| formula | case | theory | remark | core-level N 1s binding-energy shift (relative to N bonded to 2 H and C in gaseous BuNH2) [eV] |
|---|---|---|---|---|
| α-cristobalite SiO2(101) with 4.9 Q³ silanols/nm² | N atom (in a molecule with no bond to the surface; bonded to 2 H and C; accepting an H bond from O, donating an H bond to O) of intact adsorbed BuNH2, coverage 0.61 per nm² | HSE06 ΔSCF on r2SCAN+rVV10 geometries | not checked against measurements | 0.57 |